Computed values

Within HSE, Hf₂ZrTiN₄ (P3m1) is found to have a density of states within about 0.4 eV of the Fermi level of 0.213 states/eV per atom.
Within HISS, a Ba-for-La substitution (Ba_La) (next to 10 Mg and 3 Pd) in Mg₄La₂PtPd (Amm2) (site fraction 1/6) is found to have a density of states within about 0.4 eV of the Fermi level of 0.458 states/eV per atom.
An Ir-for-Co substitution (Ir_Co) in B2 CoGa (site fraction 1/16) was studied in OFR2 (remark: doubtful), where its density of states within about 0.4 eV of the Fermi level equals 0.452 states/eV per atom, its spin polarisation near the Fermi level equals 19.03 %, its net spin moment of the cell equals 2.49 μB and its largest spin moment on one atom equals 0.703 μB.
A neutral C vacancy (V_C) (next to 6 Hf) in Hf₂Zr₂C₃O (R3̄m) (32-atom host supercell) was studied in BEEF-vdW, where its density of states within about 0.4 eV of the Fermi level equals 0.278 states/eV per atom.
A Sb-for-S substitution (Sb_S) (site 1 of 3) in Pt₃TeS₃Se₂ (P3m1) (site fraction 1/12) was studied in LDA, where its density of states within about 0.4 eV of the Fermi level equals 0.270 states/eV per atom.
PtNi₂Te₃S₃ (R3) was studied in SOGGA11, where its density of states within about 0.4 eV of the Fermi level equals 0.467 states/eV per atom.
TaW₂Mo (P4/mmm) was studied in optB88-vdW, where its density of states within about 0.4 eV of the Fermi level equals 0.449 states/eV per atom.
A neutral Zr vacancy (V_Zr) in Zr₂AlC (R3̄m) (28-atom host supercell) was studied in HSE, where its density of states within about 0.4 eV of the Fermi level equals 0.386 states/eV per atom.
An Ag-for-Mg substitution (Ag_Mg) in Sr₄Mg₃ (Cmmm) (site fraction 1/12) was studied in r²SCAN, where its density of states within about 0.4 eV of the Fermi level equals 1.007 states/eV per atom.
Within r²SCAN, HfZr₂AuN (P4/mmm) is found to have a density of states within about 0.4 eV of the Fermi level of 0.587 states/eV per atom, a shear modulus (Hill average) of 85.09 GPa, a Young's modulus (Hill average) of 219.7 GPa, an energy of mixing from Hf3AuN and Zr3AuN in the Pm-3m structure of -0.283 meV/atom, a Poisson's ratio (Hill average) of 0.291 and a longitudinal speed of sound in a polycrystal of 5.130 km/s.
Cu₂AlS₃ (Cm) was studied in BEEF-vdW, where its density of states within about 0.4 eV of the Fermi level equals 0.550 states/eV per atom.
A Na-for-Ca substitution (Na_Ca) in BaCaMg (C2/m) (site fraction 1/12) was studied in HSE, where its density of states within about 0.4 eV of the Fermi level equals 0.965 states/eV per atom.
Cu substituting for Ga in Mn2Ir2Co2GaSi (P-4m2) (1 in 4) was studied in r²SCAN, where its density of states within about 0.4 eV of the Fermi level equals 0.467 states/eV per atom, its spin polarisation near the Fermi level equals 30.07 %, its net spin moment of the cell equals 35.87 μB and its largest spin moment on one atom equals 3.520 μB.
Within r²SCAN, a Se-for-Te substitution (Se_Te) (site 2 of 2) in Sn₂AsTe (P3̄m1) (site fraction 1/9) is found to have a density of states within about 0.4 eV of the Fermi level of 0.428 states/eV per atom.
Within GGA-PBEsol, a neutral Al interstitial in CoAl2 (P4/mmm) (24-atom cell) is found to have a density of states within about 0.4 eV of the Fermi level of 0.509 states/eV per atom.
SrCrNiP2 (I-4m2) was studied in LDA, where its density of states within about 0.4 eV of the Fermi level equals 0.655 states/eV per atom.
A Sb-for-Cu substitution (Sb_Cu) in SrCu₃O₄ (Pm3̄n) (site fraction 1/12) was studied in BEEF-vdW, where its density of states within about 0.4 eV of the Fermi level equals 0.431 states/eV per atom.
A neutral Ni vacancy in Rh7Ni (Fm-3m) (32-atom cell) was studied in HSE, where its density of states within about 0.4 eV of the Fermi level equals 0.840 states/eV per atom, its spin polarisation near the Fermi level equals -11.99 %, its net spin moment of the cell equals 10.38 μB and its largest spin moment on one atom equals 1.373 μB.
Within r2SCAN+D3(BJ), Sc₆Pd₂GaSn₃ (I4mm) is found to have a density of states within about 0.4 eV of the Fermi level of 0.712 states/eV per atom and an energy of mixing from Sc3PdGa2 and Sc3PdSn2 in the P4/mmm structure of 12.26 meV/atom.
Within GGA-PBEsol, SrMnP (P4/nmm) is found to have a density of states within about 0.4 eV of the Fermi level of 0.690 states/eV per atom, a spin polarisation near the Fermi level of -28.77 % and a largest spin moment on one atom of 1.485 μB.
Sc₄B₇C (Pmm2) (pair arrangement: intermediate) was studied in MS-B86bl, where its density of states within about 0.4 eV of the Fermi level equals 0.269 states/eV per atom and its interaction energy of the pair (negative for attraction) equals 0.121 eV.
A neutral Zn-on-Ni antisite defect (Zn_Ni) (site 2 of 2) in Ni₄ZnO₈ (R3̄m) (26-atom host supercell) was studied in GGA-PBEsol (remark: not the ground state), where its density of states within about 0.4 eV of the Fermi level equals 0.406 states/eV per atom, its spin polarisation near the Fermi level equals 16.27 %, its net spin moment of the cell equals 2.669 μB and its largest spin moment on one atom equals 1.290 μB.
Within HSE, Sc3Ge4 (Cmcm) is found to have a density of states within about 0.4 eV of the Fermi level of 0.273 states/eV per atom.
Within r²SCAN, TiCu₃Zn₄ (P4/mmm) is found to have a density of states within about 0.4 eV of the Fermi level of 0.469 states/eV per atom.